DFT results

[harmonic transition-state theory on RPBE//rev-vdW-DF2] N2O* dissociation to N2* and O* on the PhEt-covered Mo(110) surface (1.7 PhEt/nm²), 1.75 nm² cell, PhEt: ethylbenzene (remark: the layer rearranges into a higher form than its reference, and a lower one may exist; the search may have missed a lower arrangement of the layer; no saddle was found on the path): log10 of the site-normalized backward rate constant in s⁻¹ at unit coverages, 300 °C = -16.1, log10 of the unblocked reaction probability per gas-surface encounter at 300 °C (no blocking by the layer) = 0.0
[harmonic transition-state theory on r2SCAN+rVV10//rev-vdW-DF2] reaction IrCp(CO)2* + H* → Ir(CO)2* + CpH* on Ir(100) (remark: the same calculation in rev-vdW-DF2 missed its lab check on barriers; the path may rise further; only an estimate, as no saddle converged): log10 of the site-normalized backward rate constant in s⁻¹ at unit coverages, 300 °C = 4.0
[harmonic transition-state theory on RPBE//rev-vdW-DF2] the reaction Si3H8* → SiH3SiHSiH3* + H* on Ni/Si-terminated NiSi(111) precovered with 8.6 CO per nm², 1.16 nm² cell (remark: the surface itself rearranges; the layer rearranges into a higher form than its reference, and a lower one may exist; the barrier may be too high, as the path starts above the reactants' lowest state): log10 of the site-normalized backward rate constant in s⁻¹ at unit coverages, 300 °C = -3.5
[harmonic transition-state theory on optB88-vdW//rev-vdW-DF2] reaction MoO* → Mo* + O* on Si-terminated Mo3Si(110) precovered with 14.8 Si per nm², surface cell area 1.35 nm² (remark: the same calculation in rev-vdW-DF2 missed its lab check on clean surfaces' barriers; the surface itself rearranges; the layer has a lower arrangement that the search missed; the barrier may be too high, as the path starts above the reactants' lowest state; the saddle has no imaginary mode on a rigid slab; a lower path, on which other bonds change too, may exist): log10 of the site-normalized backward rate constant in s⁻¹ at unit coverages, 300 °C = -0.7
[harmonic transition-state theory on optB88-vdW//rev-vdW-DF2] O3* → O2* + O* on Rh(211) precovered with 7.5 O/nm², surface cell area 1.07 nm² (remark: the same calculation in rev-vdW-DF2 missed its lab check on clean surfaces' barriers; an adsorbed state may be short-lived; the layer rearranges into a higher form than its reference, and a lower one may exist; no saddle, as the path falls straight to the products): log10 of the site-normalized backward rate constant in s⁻¹ at unit coverages, 300 °C = -3.4
[harmonic transition-state theory on r2SCAN+rVV10//rev-vdW-DF2] the reaction O3* → O2* + O* on Ru(0001) precovered with 2.9 PF3 per nm², 1.02 nm² cell (remark: the same calculation in rev-vdW-DF2 missed its lab check on clean surfaces' barriers; an adsorbed state may be short-lived; no saddle was found on the path): log10 of the site-normalized backward rate constant in s⁻¹ at unit coverages, 300 °C = -45.3
[harmonic transition-state theory on RPBE//rev-vdW-DF2] reaction Al(iPr-amd)(C2H5)2* → Al(iPr-amd)(C2H5)* + C2H5* on Al-terminated NiAl(100), iPr-amd: N,N'-diisopropylacetamidinate: log10 of the site-normalized backward rate constant in s⁻¹ at unit coverages, 300 °C = -1.9, log10 of the fraction of gas-phase collisions with the surface that lead to reaction at 300 °C = -16.9
[harmonic transition-state theory on RPBE//rev-vdW-DF2] reaction Si2H6* → 2 SiH3* on Si-terminated PtSi(011) (axes b < a < c) precovered with 15.8 Si per nm², surface cell area 1.58 nm² (remark: the surface itself rearranges; the layer rearranges into a lower form than its reference; the search may have missed a lower arrangement of the layer): log10 of the site-normalized backward rate constant in s⁻¹ at unit coverages, 300 °C = -8.7